First-principles data

BiSbSe3 (space group R3m), ultrathin sheet, 3 layers by r²SCAN+D3(BJ) → mean NN distance 2.856 Å, out-of-plane distance between the outermost atoms 26.40 Å, avg. interlayer spacing 9.738 Å
Hf2SnS5O, ultrathin sheet by GGA-PBEsol → mean NN distance 2.357 Å, out-of-plane distance between the outermost atoms 3.235 Å, a 3.589 Å, b lattice parameter 18.18 Å, mean interatomic distance between sulfur and its 3 nearest neighbouring atoms 2.539 Å, mean interatomic distance between oxygen and its 3 nearest neighbouring atoms 2.164 Å
NiGe (11-20) (space group R-3m), 5.6 Å film by GGA-PBEsol → mean NN distance 2.362 Å, height difference between the highest and lowest nuclei in the film 4.225 Å, minimum interatomic distance 2.299 Å
NaNbO3, thin (10-11)-oriented layer, about 9 Å thick, with Se for the outermost O by GGA-PBE → mean NN distance 2.043 Å, out-of-plane distance between the outermost atoms 9.862 Å, substituent–host nearest-neighbor distance in the film 2.404 Å
ZrSnSe3S, ultrathin sheet by GGA-PBEsol → mean NN distance 2.634 Å, out-of-plane distance between the outermost atoms 3.230 Å, a 7.438 Å, b lattice parameter 13.17 Å, mean interatomic distance between sulfur and its 3 nearest neighbouring atoms 2.585 Å, mean interatomic distance between selenium and its 3 nearest neighbouring atoms 2.700 Å
Ag2Se (100) (space group Cmcm), 6.9 Å film by GGA-PBEsol → mean NN distance 2.538 Å, height difference between the highest and lowest nuclei in the film 5.181 Å, minimum interatomic distance 2.500 Å
AuCu4Al5 (010) (space group Cm), 6.2 Å film by r²SCAN → mean NN distance 2.492 Å, height difference between the highest and lowest nuclei in the film 4.347 Å, minimum interatomic distance 2.405 Å
CuPt-ordered InGaSb2 (space group R3m), (11-20) surface, 6.7 Å film by GGA-PBEsol → mean NN distance 2.695 Å, height difference between the highest and lowest nuclei in the film 5.182 Å, minimum interatomic distance 2.636 Å
GeSi3C4 (space group Cm), (010) surface, 7.1 Å film by GGA-PBE → mean NN distance 1.743 Å, height difference between the highest and lowest nuclei in the film 8.392 Å, minimum interatomic distance 1.321 Å
FeSi-type RuSi (001) (space group P213), 9.4 Å film by GGA-PBEsol → mean NN distance 2.401 Å, height difference between the highest and lowest nuclei in the film 7.748 Å, minimum interatomic distance 2.379 Å
FePt2Ni (space group Pmmm), (110) surface, 4.3 Å film by GGA-PBEsol → mean NN distance 2.544 Å, height difference between the highest and lowest nuclei in the film 2.115 Å, minimum interatomic distance 2.542 Å
In3PAsSb (space group Imm2), (100) surface, 8.9 Å film by r²SCAN → mean NN distance 2.624 Å, height difference between the highest and lowest nuclei in the film 7.310 Å, minimum interatomic distance 2.523 Å
InGaTe5 (100) (space group I-4), 4.0 Å film by GGA-PBEsol (remark: doubtful: the cell's symmetry or starting geometry may have kept it from a lower structure) → mean NN distance 2.706 Å, height difference between the highest and lowest nuclei in the film 2.725 Å, minimum interatomic distance 2.616 Å
YSn3 (111) (space group Pm-3m), 8.0 Å film by DFT-LDA → mean NN distance 3.160 Å, height difference between the highest and lowest nuclei in the film 5.467 Å, minimum interatomic distance 3.073 Å
HfWFe2 (110) (space group P4/mmm), 8.5 Å film by GGA-PBEsol (remark: doubtful) → mean NN distance 2.485 Å, height difference between the highest and lowest nuclei in the film 6.787 Å, minimum interatomic distance 2.382 Å
Co2PdNi2 (space group I4mm), (110) surface, 3.5 Å film by DFT-LDA → mean NN distance 2.321 Å, height difference between the highest and lowest nuclei in the film 1.992 Å, minimum interatomic distance 2.268 Å
Ti2CN (space group P4/mmm), (110) surface, 8.6 Å film by GGA-PBE → mean NN distance 2.079 Å, height difference between the highest and lowest nuclei in the film 6.573 Å, minimum interatomic distance 1.993 Å
In3Ga3Se4Te2 (space group Cm), ultrathin sheet, 2 layers by PBE+D3(BJ) → mean NN distance 2.560 Å, out-of-plane distance between the outermost atoms 13.88 Å, avg. interlayer spacing 8.338 Å
ordered Sb2Se1.5Te1.5 (010) (space group C2/m), 8.3 Å film by GGA-PBEsol → mean NN distance 2.676 Å, height difference between the highest and lowest nuclei in the film 8.229 Å, minimum interatomic distance 2.560 Å
CuPt-ordered InGaP2 (space group R3m), (11-20) surface, 8.0 Å film by r²SCAN → mean NN distance 2.385 Å, height difference between the highest and lowest nuclei in the film 6.760 Å, minimum interatomic distance 2.321 Å
GaAl2PAs2 (11-20) (space group P3m1), 5.9 Å film by GGA-PBEsol → mean NN distance 2.393 Å, height difference between the highest and lowest nuclei in the film 4.504 Å, minimum interatomic distance 2.321 Å
PdNiSi2 (space group Pmc21), (010) surface, 11.7 Å film by GGA-PBEsol → mean NN distance 2.325 Å, height difference between the highest and lowest nuclei in the film 10.51 Å, minimum interatomic distance 2.283 Å
Ni2TlS2, thin (101)-oriented layer, about 7 Å thick, with Se for the outermost S by GGA-PBEsol → mean NN distance 2.341 Å, out-of-plane distance between the outermost atoms 6.191 Å, substituent–host nearest-neighbor distance in the film 2.249 Å
GaAlO3 (space group R-3), (0001) surface, 13.4 Å film by GGA-PBE → mean NN distance 1.877 Å, height difference between the highest and lowest nuclei in the film 11.45 Å, minimum interatomic distance 1.790 Å
ordered HgS0.5Se0.5 (11-20) (space group P3m1), 6.5 Å film by GGA-PBE → mean NN distance 2.557 Å, height difference between the highest and lowest nuclei in the film 4.737 Å, minimum interatomic distance 2.484 Å
YRu2Si2 (100) (space group I4/mmm), 4.1 Å film by r²SCAN → mean NN distance 2.449 Å, height difference between the highest and lowest nuclei in the film 2.248 Å, minimum interatomic distance 2.334 Å
FeB-type TiSi (001) (space group Pnma), 10.0 Å film by GGA-PBE → mean NN distance 2.468 Å, height difference between the highest and lowest nuclei in the film 9.193 Å, minimum interatomic distance 2.381 Å
Y2ScAlN4 (11-20) (space group R-3m), 6.6 Å film by GGA-PBE → mean NN distance 2.042 Å, height difference between the highest and lowest nuclei in the film 5.282 Å, minimum interatomic distance 1.837 Å
PtPdNi2Si2 (11-20) (space group P3m1), 5.8 Å film by DFT-LDA → mean NN distance 2.311 Å, height difference between the highest and lowest nuclei in the film 3.994 Å, minimum interatomic distance 2.212 Å
HfNb2VC4 (11-20) (space group R3m), 4.7 Å film by GGA-PBE → mean NN distance 2.121 Å, height difference between the highest and lowest nuclei in the film 3.206 Å, minimum interatomic distance 1.998 Å
MgBeO2 (11-20) (space group P3m1), 4.5 Å film by GGA-PBEsol → mean NN distance 1.661 Å, height difference between the highest and lowest nuclei in the film 3.209 Å, minimum interatomic distance 1.530 Å
MnFeNi2 (110) (space group P4mm), 5.2 Å film by GGA-PBE → mean NN distance 2.454 Å, height difference between the highest and lowest nuclei in the film 4.119 Å, minimum interatomic distance 2.426 Å